crystal	symmetry	functional	result
Cu1 Hf2 Nb1	P4/mmm	r2SCAN	number of electrons in occupied 5d states per Hf atom 3.1; hafnium 5d band centre (filled states only, Fermi level at zero) -1.81 eV; number of electrons in occupied 4d states per Nb atom 4.4; niobium 4d band centre (filled states only, Fermi level at zero) -1.50 eV; number of electrons in occupied 3d states per Cu atom 9.6; copper 3d band centre (filled states only, Fermi level at zero) -3.48 eV
La1 Mn4 O12 Sr3	P4̄2m	r²SCAN+U	number of electrons in occupied 5d states per La atom 1.1; lanthanum 5d band centre (filled states only, Fermi level at zero) -3.45 eV; number of electrons in occupied 4f states per La atom 0.2; lanthanum 4f band centre (filled states only, Fermi level at zero) -2.46 eV; number of electrons in occupied 3d states per Mn atom 4.8; manganese 3d band centre (filled states only, Fermi level at zero) -4.51 eV
Al5 Ba2 Sn1 Sr3	P6̄m2	r2SCAN	number of electrons in occupied 5p states per Ba atom 6.0; barium 5p band centre (filled states only, Fermi level at zero) -14.33 eV; number of electrons in occupied 3p states per Al atom 2.6; aluminum 3p band centre (filled states only, Fermi level at zero) -2.28 eV; number of electrons in occupied 5s states per Sn atom 1.7; tin 5s band centre (filled states only, Fermi level at zero) -6.57 eV
C₁₀H₁₈N₂O₃	P2₁	r²SCAN+rVV10	number of electrons in occupied 2p states per N atom 3.4; VBM-referenced center of mass of the occupied N 2p partial DOS -4.43 eV